Calculated properties

We ran r2SCAN+U shifted to the HSE06 gap on rubidium cobalt neptunium oxide (Rb$_2$CoNpO$_6$) [I4/mmm] and found that its ordinary index n$_o$ at 589 nm (E ⊥ c) is 2.71 and its refractive index along the c axis at 589 nm is 2.00.
When cobalt aluminum boride (Co$_2$AlB$_2$) [P4/mbm] is calculated with r2SCAN meta-GGA, the imaginary part of the interband dielectric function at 3 eV is 11 and the imaginary part of the interband dielectric function at 5 eV is 11.